First-principles data

r2SCAN run on Sr3Y2Ge3O12 garnet, evaluated at temperature T = 300 K finished: cubic anharmonicity of the forces at classical thermal amplitudes as a percentage of the harmonic term = 16, percentage contribution of four-phonon processes to the scattering of heat-carrying phonons = 4, tunnelling contribution as a percentage of thermal conductivity = 19
r2SCAN+rVV10 run on TeS [P1, No. 1], evaluated at temperature T = 300 K finished: cubic anharmonicity of the forces at classical thermal amplitudes as a percentage of the harmonic term = 20, percentage contribution of four-phonon processes to the scattering of heat-carrying phonons = 8, tunnelling contribution as a percentage of thermal conductivity = 5